First-principles data

amorphous SiO2 with 4.1 F per nm², etch step (*O)SiF3 + HCl(g) → *OH + SiClF3(g) (HCl breaking the last Si-O back bond; once the site has reacted with 1 HF), at the Si that starts bonded to F at 1.56, F at 1.57, F at 1.57 and O at 1.61 Å, whose 1.61 Å bond breaks, 1.45 nm² cell by RPBE//r2SCAN+rVV10 (remark: not checked against measurements; one patch of a glass that a learned potential made; one site of one small amorphous model; the surface is metastable, as it has a lower form) => energy of adsorption before reaction (negative = favourable) 0.02 eV, ΔE (separated reactants → separated products) -0.15 eV, E(adsorbed products) − E(separated reactants) 0.04 eV, desorption energy of the gas-phase product -0.19 eV
clean Si(001)-(2×1) surface, reaction SiH2Cl2(g) → SiH2Cl* + Cl* (dissociative adsorption; the two halves go to the two atoms of one dimer) at whichever two nearby dimer atoms give the lowest path (bare Si and bare Si), lateral cell area of 2.36 nm² by rev-vdW-DF2//r2SCAN+rVV10 (remark: not checked against measurements) => ΔE_ads before reaction (negative if bound) -0.43 eV, energy of the product relative to the separated reactants -2.15 eV, ΔE_rxn from the separated reactants to the product, at the most favourable site found -2.20 eV